First-principles data

TiTaVNbO$_8$ (space group Pmm2, #25) | MACE-MPA-0 (machine-learned potential) (remark: doubtful: the cell and its end members may not have kept one structure) | E$_{mix}$ (ref. TiV$_2$NbO$_8$ and TiTa$_2$NbO$_8$, both Pm): -73.03 meV atom⁻¹